First-principles data

According to PBEsol+D3(BJ), HgS2Zn (P3m1) (remark: doubtful: it includes the strain energy of another functional's geometry) has a formation enthalpy of -0.5 eV/atom.
According to PET-OMat-S (machine-learned potential), In3N7Sc3Y (R3m) has a formation enthalpy of -1.0 eV/atom.